First-principles data

CH3CHCHC(CH3)O adsorbed on the Mo (110) facet | rev-vdW-DF2 (remark: this method missed its lab check on binding energies) | harmonic free energy of adsorption at 10 Pa (200 °C): -1.63 eV | harmonic free energy of adsorption at 10 Pa (300 °C): -1.31 eV | harmonic free energy of adsorption at 10 Pa (400 °C): -1.00 eV